Computed values

Ni3 P4 Pt1 Y2 in P$\bar{4}$m2, No. 115 / r²SCAN / resistivity–mean free path product along the worst axis 31.0 ×10⁻¹⁶ Ω m²
Cu1 Ni1 Sn4 in P4/mmm, No. 123, 119Sn Mössbauer parameters / r²SCAN / δ$_{IS}$ (Sn, rel. to CaSnO$_{3}$ or SnO$_{2}$) 2.21 mm/s / Sn quadrupole splitting 0.35 mm/s / Sn-site V$_{zz}$ 3.64 ×10²¹ V/m² / quadrupole asymmetry parameter for tin 0.98
Hf2FeZn in P4/mmm / r²SCAN / ħω_p 3.84 eV / root-mean-square Fermi velocity 4.06 ×10⁵ m/s / product of electrical resistivity ρ and carrier mean free path λ 14.9 ×10⁻¹⁶ Ω m² / smallest intraband plasma frequency 3.43 eV / maximum plasma energy ħω_p 4.03 eV / ρλ along the most favorable axis 13.7 ×10⁻¹⁶ Ω m²
Cs3 F8 Te1 in I$\bar{4}$2m, No. 121 / r²SCAN / Cs 5p orbital occupancy per atom 5.9 / centre of gravity of the occupied Cs 5p states with respect to the top of the valence band -7.13 eV / Te 5s orbital occupancy per atom 1.4 / centre of gravity of the occupied Te 5s states with respect to the top of the valence band -9.48 eV / Te 5p orbital occupancy per atom 1.3 / centre of gravity of the occupied Te 5p states with respect to the top of the valence band -6.53 eV